compound  space group  case  functional  remark  local spin population from Voronoi analysis [electrons]  spin-up minus spin-down s occupation in the atom's PAW sphere [electrons]  l = 1 component of the spin population in the atom's PAW sphere [electrons]  d contribution to the site's PAW-sphere spin magnetisation [electrons]
diamond cubic Si  Fd-3m  Al on Si's site next to B on Si's site, charge -1, spin 1/2, about C3v symmetry, nucleus: Si with 4 Si at 2.36 to 2.40 Å, 3.61 Å from the atom with the most spin, mean of 3 alike  hybrid DFT (HSE06)  probably depends on the cell's size  0.046  0.003  0.020  0.001
beta-trisilicon tetranitride  -  V_Si–V_N center, charge +1, spin 1, on the N site with 3 Si at a mean 1.73 Å, about C1 symmetry, nucleus: Si with 4 N at 1.70 to 1.75 Å, 1.7 Å from the atom with the most spin  hybrid DFT (HSE06)  -  0.000  -0.003  -0.007  0.008